First-principles data

## SrZn2Al5 (space group Immm)
r²SCAN results
color coordinate L*: 86
CIELAB red-green coordinate a*: -2
colour coordinate b*: -4
metric chroma C*ab: 4

## Sc6C2Bi3 (space group I4/mmm)
r²SCAN results
color coordinate L*: 70
CIELAB red-green coordinate a*: 1
colour coordinate b*: -4
metric chroma C*ab: 4

## Ca3InGa3 (space group C2/m)
r²SCAN results
color coordinate L*: 78
CIELAB red-green coordinate a*: 0.00
colour coordinate b*: 1
metric chroma C*ab: 1

## La5Pb3I (space group P63/mcm)
r²SCAN results
color coordinate L*: 74
CIELAB red-green coordinate a*: -3
colour coordinate b*: 5
metric chroma C*ab: 6